compound & space group & system & functional & remark & electron affinity [eV] \\
\hline
(100)-oriented Al4SrO7 surface & Pmn21 & terminated by Al over 2 O, from the bulk band edges & HSE06 & - & 2.16 \\
(100)-oriented β-KBH4 surface & - & terminated by H over KBH2, from the bulk band edges & HSE06 & - & 0.32 \\
(121)-oriented PtPd3S4 surface & P42/m & terminated by S over S and Pt, from the bulk band edges & r²SCAN & - & 5.53 \\
(001)-oriented ordered ZnSn0.5Si0.5P2 surface & I-4 & terminated by a half layer of ZnSn over 2 P, from the bulk band edges & r²SCAN & - & 3.31 \\
Tm6ReO12 & R-3 & (21-34) surface, ending in Tm6ReO12 over Tm6ReO12, from the bulk band edges & HSE06 & 4f levels left out & 3.40 \\
(11-20)-oriented Sn3BaO4 surface & P-62c & terminated by a half layer of Sn over Sn, a half layer of O, O, a half layer of Sn and BaO, from the bulk band edges & r²SCAN & - & 3.01 \\
(001)-oriented ThNI surface & P4/nmm & terminated by I over Th, from the bulk band edges & r2SCAN+rVV10 & - & 3.14 \\
AgScCr2O8·2H2O & P-1 & (001) surface, ending in half a plane of Ag over O, from the bulk band edges & r²SCAN & - & 5.26 \\